First-principles data

| compound | symmetry | case | theory | result |
|---|---|---|---|---|
| BaCr2Sb2O7 | C2 | - | r2SCAN | largest local spin magnetic moment μ_spin 2.710 μ_B |
| perovskite CaRuO₃ | - | uniaxially strained by +1.6% along [100], zero transverse strain | CHGNet 0.3.0 (machine-learned potential) | strain energy 1.929 meV/atom; uniaxial stress (tension positive) 3.337 GPa |
| GaAlO₃ | I4/mcm | - | SevenNet-0 (machine-learned potential) | cell volume per atom 10 Å^3/atom |
| PdTa2S5 | - | sheet | LDA | E_vac − EF 5.8 eV |